Simulation summary

GaBi (F-43m), on the lattice of GaSb
functional: GGA-PBEsol
v_L (polycrystal): 3.449 km s⁻¹
aggregate shear-wave velocity V_S: 1.646 km s⁻¹
Debye temperature from elastic wave velocities: 180.4 K

AuInTe2 (R-3m)
functional: PBE+D3
calculated E_gap: 0.00 eV

Zr2SSe3, atomically thin sheet
functional: GGA-PBE
E_vac − E_CBM: 5.14 eV

SnGeO4 (F-43m)
functional: GGA-PBEsol
remark: doubtful: it includes the strain energy of another functional's geometry
enthalpy of formation: -1.36 eV per atom

In8SnSiO16 (P-1), at p = 6 GPa
functional: CHGNet 0.3.0+D3(BJ) (machine-learned potential)
average volume per atom: 12.7 A^3/atom

hafnium zirconate (P21)
functional: GGA-PBE
remark: doubtful: it includes the strain energy of another functional's geometry
enthalpy of formation: -3.43 eV per atom

Sn3GeSe4, sheet
functional: LDA
remark: doubtful
E_vac − E_CBM: 3.82 eV

Hf2Cr3Si (P63/mmc)
functional: GGA-PBE
enthalpy of formation: -0.34 eV per atom